With r2SCAN meta-GGA, we obtain for W2ReFe2 (space group R-3m) a current polarization (j_↑ − j_↓)/(j_↑ + j_↓) of -62 %, a smallest principal plasma frequency of 4.26 eV, a maximum plasma frequency over all directions of 4.29 eV, a ρ0λ of 14.3 10⁻¹⁶ Ω m², a product of bulk resistivity and mean free path along the most favourable axis of 13.9 10⁻¹⁶ Ω m² and a ρλ figure of merit along the least favorable axis of 15.2 10⁻¹⁶ Ω m².
With r²SCAN+rVV10, we obtain for Bi2Sn2Se5 (space group C2/m) a formation energy from the elements of -0.42 eV/atom.